First-principles data

free-standing Hf<sub>0.5</sub>Zr<sub>0.5</sub>O<sub>2</sub> slab (parent phase: polar orthorhombic Pca21, orientation: (011), cation layers: 5), polar axis: c, ordering: alternate Hf and Zr planes, adsorbates: none / HSE06 on r²SCAN+rVV10 geometries (remark: not checked against measurements) / E(parent bulk) − E(monoclinic P21/c bulk) 66.5 meV per cation
isolated Mo adatom on clean Ta-terminated θ-TaN(0001) / transition-state theory on RPBE with rev-vdW-DF2's prefactor (remark: the same calculation in r2SCAN+rVV10 missed its lab check on barriers) / jump rate per path along the easiest diffusion direction at 25 °C 4.7e+07 s⁻¹ / jump rate per path along the easiest diffusion direction at 100 °C 4.1e+08 s⁻¹ / jump rate per path along the easiest diffusion direction at 250 °C 4.9e+09 s⁻¹ / jump rate per path along the easiest diffusion direction at 400 °C 1.9e+10 s⁻¹